First-principles data

crystal; symmetry; case; method; result
Li2RuNbO6; P2/c; (110) surface; r²SCAN; IP 5.91 eV
rutile-type PdF2; P4_2/mnm, no. 136; -; r²SCAN; net spin moment 0.00 Bohr magnetons per atom
NaAgCuAuS2; P2/m, no. 10; -; r²SCAN; "theoretical density 6.35 g/cm^3; energy relative to competing phases 37 meV/atom; cohesive energy 3.33 eV per atom"
Ba5Fe8Co2As10; I4/m, no. 87; double counting: fixed, bands: r2scan, kelvin: 600; r2SCAN+DMFT at 600 K with a fixed double counting; magnetic-ion contribution to the states at the poorer edge of the DMFT gap (0 if there is no gap or a wide band sets it) 0.00 %
Bi2O2(SO4); C2/c; -; r2SCAN+rVV10; formation enthalpy -1.55 eV per atom
SrSc3As3; P4/nmm; -; r²SCAN; average volume per atom 23.5 A^3/atom
V3BO6; Pnma, no. 62; -; r2SCAN+U; formation enthalpy -2.58 eV per atom
MgSc2SiN4; P2_1/m, no. 11; -; r²SCAN; average volume per atom 11.4 A^3/atom
Cu2Co3O5; C2/m, no. 12; -; r2SCAN+U; "theoretical density 6.50 g/cm^3; energy relative to competing phases 46 meV/atom"
ScIrH3; P4/mbm, no. 127; -; r²SCAN; formation enthalpy -0.42 eV per atom
LiFeSiO4; C222_1, no. 20; -; r²SCAN; calculated band gap 2.57 eV
LaNiMn2N3; I4/mmm, no. 139; -; r²SCAN; formation enthalpy -0.73 eV per atom